crystal	space group	method	remark	enthalpy of mixing ΔH_mix from the I-4 end members MgAg2TiSe4 and MgLi2TiSe4 [meV/atom]
tetragonal MgLiAgTiSe4	I-4	r2SCAN+D3(BJ)-ATM	doubtful: it includes the strain energy of another functional's geometry	-3.201